{"formula": "monoclinic La2O9Si3", "sg": "C2/m, No. 12", "case": "(100)-oriented surface, top layer O, then LaO, from the bulk band edges", "xc": "DFT (r2SCAN)", "ionization potential [eV]": 6.39}
{"formula": "monoclinic BiKP2S7", "sg": "P21/c, No. 14", "case": "(100)-oriented surface, top layer KS2, then S, from the bulk band edges", "xc": "hybrid DFT (HSE06)", "ionization potential [eV]": 6.12}
{"formula": "orthorhombic CuO3Y", "sg": "Pnma, No. 62", "case": "(010)-oriented surface, top layer half a layer of Cu, then O, from the bulk band edges", "xc": "DFT (r2SCAN)", "ionization potential [eV]": 7.32}
{"formula": "MnTe2S6", "sg": "C2/m", "case": "(10-1) surface, ending in S over Te, from the bulk band edges", "xc": "hybrid DFT (HSE06)", "ionization potential [eV]": 5.36}
{"formula": "triclinic Hf7O16Zr", "sg": "P-1, No. 2", "case": "(001)-oriented surface, top layer 2 O, then 2 Hf, 2 O, 2 O, 2 Hf, 2 O, 2 O and HfZr, from the bulk band edges", "xc": "DFT (r2SCAN)", "ionization potential [eV]": 6.91}
{"formula": "tetragonal In2IrO6", "sg": "P42/mnm, No. 136", "case": "(110)-oriented surface, top layer O, then 2 O, from the bulk band edges", "xc": "DFT (r2SCAN)", "ionization potential [eV]": 6.65}
{"formula": "monoclinic BiCaO3", "sg": "P21/c, No. 14", "case": "(001)-oriented surface, top layer O, then O and 2 Bi, from the bulk band edges", "xc": "DFT (r2SCAN)", "ionization potential [eV]": 4.91}
{"formula": "hexagonal O11SrTa4", "sg": "P6322, No. 182", "case": "(11-20)-oriented surface, top layer 2 O, then half a layer of O, 2 Ta, TaO2 and 2 O, from the bulk band edges", "xc": "hybrid DFT (HSE06)", "ionization potential [eV]": 8.88}
{"formula": "monoclinic Cu2LuO4", "sg": "C2/c, No. 15", "case": "(111)-oriented surface, top layer Cu, then O, from the bulk band edges", "xc": "hybrid DFT (HSE06)", "ionization potential [eV]": 6.11}
{"formula": "monoclinic Ge2O6Sn", "sg": "C2/c, No. 15", "case": "(11-1)-oriented surface, top layer O, then Ge, from the bulk band edges", "xc": "DFT (r2SCAN)", "ionization potential [eV]": 8.92}
{"formula": "tetragonal AsCa2O12W2Y", "sg": "I41/a, No. 88", "case": "(116)-oriented surface, top layer O, then O, O and O, from the bulk band edges", "xc": "DFT (r2SCAN)", "ionization potential [eV]": 7.79}
{"formula": "EuAl3(BO3)4", "sg": "C2", "case": "(001) surface, ending in O over O and Al, from the bulk band edges", "xc": "DFT (r2SCAN)", "ionization potential [eV]": 7.27}